DFT results

HSE06 on r2SCAN geometries predicts that an O atom (bonded to 3 In and 1 Zn; 2.66 Å from the defect) at interstitial H (charge -1; as a hydroxyl; nearest metals Zn at 2.2 Å, Zn at 2.4 Å, In at 2.6 Å, In at 2.6 Å and In at 2.7 Å) in amorphous oxide of In and Zn in the atomic ratio 1:1 (remark: such values missed their lab check; a learned potential made the glass; metals trap two of the electrons, and in HSE06 such forms are almost never as stable as charge +1; includes a lasting rearrangement of the glass) has a ¹⁷O C_Q of -1.64 MHz.